First-principles data

Calculations on Au1 Ba2 Co1 N1 (P4/mmm, no. 123) with PET-OMat-S (machine-learned potential) yield a volume per atom of 24 Å^3/atom. With MACE-MPA-0 (machine-learned potential), we obtain for Ba4Sr6PdPt (Pmmm) a volume per atom of 50 Å^3/atom. With r2SCAN+SOC, we obtain for Mo1 Si4 Ta2 Ti1 (Pmm2, no. 25) (+0.5% axial strain in the [010] direction) a volume per atom of 15 Å^3/atom. Calculations on C2 P2 Ti3 V1 (P-3m1, no. 164) (+3.6% axial strain in the [0001] direction) with DFT (PBEsol) yield a volume per atom of 12 Å^3/atom.